## HfZrO4 (Pc), W on Hf's site next to Y on Hf's site, polar orthorhombic phase, Hf and Zr in alternate (001) planes, charge +1, atom: O with 1 W at 1.82 Å, 1 Zr at 2.36 Å and 1 Y at 2.40 Å, 1.8 Å from the defect
r2SCAN ΔSCF results
remark: such values missed their lab check
O 1s XPS chemical shift vs. the equivalent site in the defect-free crystal: 1.16 eV
O 1s BE shift referenced to the mean over O sites in the pristine host: 0.94 eV
initial-state term of ΔEB(O 1s) (defective minus perfect crystal, same site): 1.55 eV
core-hole screening component of the oxygen 1s XPS chemical shift vs. the same crystallographic site in the defect-free crystal: -0.39 eV

## bare W(110) surface, O atom (in C4H10O2P; bonded to P, and to W of the surface; accepting an H bond from O) of reacted BuPO3H2 (split into C4H10O2P (on W) and OH (on W)), adsorbate coverage of 0.67 per nm²
RPBE ΔSCF on r2SCAN+rVV10 geometries results
remark: not checked against measurements; other products may be lower
core-level O 1s binding-energy shift (relative to O bonded to P in gaseous BuPO3H2, after adding the adsorbate-free surface's work function): -1.00 eV

## amorphous Si3N4 with 4.3 F and 4.3 NH per nm², O atom (bonded to N of the surface) of reacted O3 (split into O (on N) and O2 (on Si)), coverage 0.86 per nm²
r2SCAN ΔSCF on r2SCAN+rVV10 geometries results
remark: not checked against measurements; one small patch, and a learned potential made the glass; the surface is metastable, as it has a lower form; other products may be lower; less sure, as electrons probably drifted into a level that the hole pulls down
O 1s core-level shift with respect to O bound to another O in gaseous O3: -4.10 eV
final-state part of ΔBE(O 1s) vs. O bonded to O in O3(g): -2.51 eV

## amorphous In-Ga oxide (In:Ga = 2:1), O atom (neighbours Ga at 1.84 Å (which has 4 O), In at 2.19 Å (5 O), In at 2.44 Å (5 O), In at 2.44 Å (6 O); 2.33 Å from the defect) at an O vacancy (charge 0; the missing O was bonded to 2 In and 2 Ga; nearest metals Ga at 1.6 Å, In at 2.1 Å, Ga at 2.2 Å, In at 2.4 Å and Ga at 3.4 Å)
r2SCAN ΔSCF results
remark: not checked against measurements; a learned potential made the glass; the structure isn't a minimum in HSE06
core-electron binding energy shift ΔCEBE of O 1s from the O mean in the defect-free film: -0.04 eV

## amorphous In-Ga oxide (In:Ga = 1:5), O atom (neighbours Ga at 1.85 Å (which has 4 O), Ga at 1.87 Å (4 O), In at 2.19 Å (6 O)), defect-free, quenched sample 5
HSE06 ΔSCF on r2SCAN geometries results
remark: not checked against measurements; a learned potential made the glass
core-electron binding energy shift ΔCEBE of O 1s from the O mean in the defect-free film: 0.11 eV

## m-hafnia, Zr_Hf–N_i center, charge +1, atom: O with 1 N at 1.46 Å, 2 Hf at 2.13 to 2.36 Å and 1 Zr at 2.23 Å, 1.5 Å from the defect
HSE06 ΔSCF on r2SCAN geometries results
remark: such values missed their lab check
O 1s XPS chemical shift vs. the equivalent site in the defect-free crystal: 2.47 eV
O 1s BE shift referenced to the mean over O sites in the pristine host: 2.21 eV

## amorphous In-Ga-Zn-O (In:Ga:Zn = 1:1:2), O atom (of those within 4 Å) whose 1s level changes most at an O vacancy holding one H (charge +1)
r2SCAN ΔSCF results
remark: not checked against measurements; a learned potential made the glass; without the cell's charged background, about 0.2 eV higher per unit of positive charge; some sites include a lasting rearrangement of the glass
mean O 1s binding energy of 24 sites minus that of all O atoms in the defect-free film: 0.29 eV
O 1s BE shift vs. the defect-free film's O mean (lowest of 24 sites): -0.93 eV
XPS binding-energy shift of O 1s from the oxygen average in the defect-free film (highest value among 24 sites): 1.15 eV
O 1s core-level binding energy shift relative to the O average in the defect-free film, averaged over the 3 sites bonded to 1 Ga and 2 Zn: 0.08 eV
O 1s core-level binding energy shift relative to the O average in the defect-free film, averaged over the 3 sites bonded to 1 Ga and 3 Zn: 0.86 eV
O 1s core-level binding energy shift relative to the O average in the defect-free film, averaged over the 3 sites bonded to 1 In and 2 Ga: 0.51 eV

## monoclinic HfO2(001) sandwiched between Ti3AlC(001) electrodes, O atom (bonded to 3 Hf at 1.98 to 2.13 Å; 3.4 Å from the defect's centre; 4.3 Å into the monoclinic HfO2(001) from the electrode's outer plane) at Nb on Hf's site (2.2 Å into the monoclinic HfO2(001) from the electrode's outer plane) in a stack
LAK ΔSCF on r2SCAN geometries results
remark: atoms' shifts narrowly missed their lab check; one small model of the interface; the stack's own moments are left out; the shift's zero is unsure by a few tenths of an eV
O 1s CLS vs. the average BE 3–5.5 Å from the metal in defect-free m-HfO2(001): -0.64 eV